At the HSE06-D3(BJ)//r2SCAN+rVV10 level, the reaction C-H* + RuO4 → C-(RuO4·H)* at a full inhibitor layer of acetic acid (bound by AcOH + OH* → C2H3O2* + H2O; 0.7 per nm²) on methylated a-SiO2 (SiOCH model) with 2.8 Si-CH3 and 1.4 OH per nm² (1.45 nm² of surface per supercell) (remark: not checked against measurements; one patch of a glass that a learned potential made; the slab may have a lower form) shows a TS energy relative to separated reactants of 0.60 eV, an activation energy from the adsorbed state of 1.27 eV, an inhibitor-induced shift in transition-state energy (inhibited minus uninhibited surface, each at its best site) of 0.00 eV and an energy change of reaction from isolated reactants to adsorbed products of -1.75 eV.
According to HSE06-D3(BJ)//r2SCAN+rVV10, the reaction N-H* + HfCp(NMe2)3 → N-Hf(C5H5)(NMe2)2* + HNMe2 (HfCp(NMe2)3 = (cyclopentadienyl)tris(dimethylamido)hafnium) at a full inhibitor layer of butyltrihydroxysilane (bound by Si(nBu)(OH)3 + NH2* → SiC4H11O3* + NH3; 3.4 per nm²) on NH2/NH-terminated amorphous Si3N4 (4.3 NH2/nm², 4.3 NH/nm²) (1.16 nm² of surface per supercell) (remark: not checked against measurements; from a constrained structure, not a true saddle; its edge-sharing tetrahedra may be unusually reactive; one patch of a glass that a learned potential made; the slab has a lower form) has a TS energy relative to separated reactants of 6.46 eV, an activation energy from the adsorbed state of 7.16 eV and an inhibitor-induced shift in transition-state energy (inhibited minus uninhibited surface, each at its best site) of 7.05 eV.
At the rev-vdW-DF2//r2SCAN+rVV10 level, the reaction HfCp(NMe2)3 → C11H22HfN3* + H* (by C-H scission; HfCp(NMe2)3 = (cyclopentadienyl)tris(dimethylamido)hafnium) at a full inhibitor layer of acetic acid (bound by AcOH → C2H3O2* + ½ H2; 6.7 per nm²) on bare Cu(111) (1.48 nm² cell) (remark: not checked against measurements; the inhibitors move aside, over an unknown barrier) shows a TS energy relative to separated reactants of 1.98 eV, an activation energy from the adsorbed state of 2.48 eV and an inhibitor-induced shift in transition-state energy (inhibited minus uninhibited surface, each at its best site) of 2.32 eV.
At the optB88-vdW//r2SCAN+rVV10 level, the reaction [C2H5S]* + HfCl4 → Cl* + [C2H5S]HfCl3* at a full inhibitor layer of ethanethiol (bound by EtSH → C2H5S* + ½ H2; 6.1 per nm²), less one molecule per cell, on W (110), bare (1.48 nm² of surface per supercell) (remark: not checked against measurements; the top may be a constrained point on the way into the layer) shows a TS energy relative to separated reactants of 0.01 eV.
According to r2SCAN+rVV10, the reaction [C5H6O2]H* + AlMe2(OiPr) → [C5H6O2]AlMe(OiPr)* + CH4 (AlMe2(OiPr) = isopropoxodimethylaluminium) at a full inhibitor layer of acetylacetone (enol) (bound by Hacac → C5H7O2* + ½ H2; 2.5 per nm²) on Ru (0001), bare (1.57 nm² of surface per supercell) (remark: not checked against measurements) has a TS energy relative to separated reactants of 0.00 eV, an activation energy from the adsorbed state of 1.51 eV, an energy change of reaction from isolated reactants to adsorbed products of -3.17 eV and an overall reaction energy, separated reactants to separated products of -2.88 eV.
At the r2SCAN+rVV10 level, the reaction O-H* + Mo(MeCp)(CO)2(NO) → O-Mo(CO)2(NO)* + MeCpH (Mo(MeCp)(CO)2(NO) = dicarbonyl(methylcyclopentadienyl)(nitrosyl)molybdenum) at a full inhibitor layer of acetic acid (bound by AcOH + OH* → C2H3O2* + H2O; 5.4 per nm²) on amorphous Al2O3 with 7.2 OH/nm² (1.11 nm² of surface per supercell) (remark: not checked against measurements; one patch of a glass that a learned potential made; the reference layer relaxed to a lower form; the slab has a lower form) shows a TS energy relative to separated reactants of 2.31 eV, an activation energy from the adsorbed state of 3.01 eV, an inhibitor-induced shift in transition-state energy (inhibited minus uninhibited surface, each at its best site) of 2.12 eV, an energy change of reaction from isolated reactants to adsorbed products of 1.75 eV and an overall reaction energy, separated reactants to separated products of 2.19 eV.
According to rev-vdW-DF2//r2SCAN+rVV10, the reaction O-H* + MoO2Cl2 → O-MoO2Cl* + HCl at a full inhibitor layer of acetylacetone (enol) (bound by Hacac + OH* → C5H7O2* + H2O; 3.3 per nm²), less one molecule per cell, on amorphous HfO2 with 6.7 OH/nm² (1.19 nm² of surface per supercell) (remark: not checked against measurements; from a constrained structure, not a true saddle; one patch of a glass that a learned potential made; the products lie above the transition state) has a TS energy relative to separated reactants of -0.63 eV and an inhibitor-induced shift in transition-state energy (inhibited minus uninhibited surface, each at its best site) of 0.17 eV.
At the r2SCAN+rVV10 level, the reaction [C5H7O2]* + Mo(NMe2)4 → NMe2* + [C5H7O2]Mo(NMe2)3* (Mo(NMe2)4 = tetrakis(dimethylamido)molybdenum) at a full inhibitor layer of acetylacetone (enol) (bound by Hacac → C5H7O2* + ½ H2; 3.4 per nm²) on clean (100) surface of TiN (1.78 nm² of surface per supercell) (remark: not checked against measurements; a structure isn't fully relaxed; from a constrained structure, not a true saddle; its electronic state is in doubt) shows a TS energy relative to separated reactants of 3.46 eV and an activation energy from the adsorbed state of 4.02 eV.
According to rev-vdW-DF2//r2SCAN+rVV10, the reaction Ru(EtCp)2 → C14H17Ru* + H* (by C-H scission; Ru(EtCp)2 = bis(ethylcyclopentadienyl)ruthenium) on bare WC(0001), ending in W (0.88 nm² of surface per supercell) (remark: r2SCAN+rVV10 missed its lab check on barriers; crowded by its periodic images) has a TS energy relative to separated reactants of -2.47 eV.
At the optB88-vdW//r2SCAN+rVV10 level, the reaction [C4H9S]* + HfCl4 → Cl* + [C4H9S]HfCl3 at a full inhibitor layer of butanethiol (bound by BuSH → C4H9S* + ½ H2; 6.1 per nm²) on Co (0001), bare (1.47 nm² of surface per supercell) (remark: not checked against measurements; a higher saddle may lie on the way; an inhibitor lifts off the surface, over an unknown barrier; an unconfirmed saddle) shows a TS energy relative to separated reactants of 1.55 eV and an activation energy from the adsorbed state of 1.96 eV.